Calculated properties

When the surface reaction H2O* → OH* + H* over Ru(10-15) in the presence of 1.8 adsorbed acac groups per nm² (1.69 nm² cell, acac: acetylacetonate) is calculated with rev-vdW-DF2 (remark: this method missed its lab check on clean surfaces' barriers; the clean surface's cell may differ in width), the energy of the transition state less that on the clean surface, both relative to the gas is 0.19 eV.